* O2 over fluorinated c-Y2O3(111) (bixbyite, 3.1 F_br per nm²), molecular adsorption, coverage 0.52 nm⁻²: r²SCAN+rVV10 shortest bond from adsorbate O to surface Y 2.88 Å, largest change in O-O bond length on adsorption 0.004 Å